Simulation summary

crystal; symmetry; system; method; remark; result
Ni2FeSbO6; R3; (11-23) surface; r2SCAN+U; may be polar; surface energy γ 1.47 J/m^2
Ta₂Bi₄O₁₁; P1̄, no. 2; -; r2SCAN meta-GGA; -; incompressibility 88 GPa
TiGe₂O₆; C2/c, no. 15; -; r2SCANh, of the electrons alone, at long wavelengths; -; "double refraction 0.089; RI 1.880"
hafnium pentatelluride; Cmcm, no. 63; -; r2SCAN meta-GGA; -; "visible light transmission (VLT) at 10 nm film thickness 42 %; −ε_1/ε_2 at 633 nm 0.00; spectral reflectance at 633 nm 47 %; ΔR between polarizations at 633 nm 31 points"
Ta₂Zn₃O₈; C2/c, no. 15; -; r2SCAN meta-GGA; -; "theoretical density 7.16 g cm⁻³; formation energy ΔE_cp relative to the most competing phases -1 meV/atom; cohesive energy (E_coh) 5.75 eV/atom"
Al₃ZnZr₂; P6₃/mmc, no. 194; -; r2SCAN+rVV10; the magnetic order is undecided; magnetization M 0.07 μB per atom
scheelite-type sodium yttrium molybdate; I4̄, no. 82; -; r2SCAN+rVV10; -; ΔH_f -2.66 eV/atom
Zr₄ON; P3̄m1, no. 164; -; phonons alone in r2SCAN, at 300 K; -; electronic mean free path ℓ at room temperature calculated with r²SCAN 4.2 nm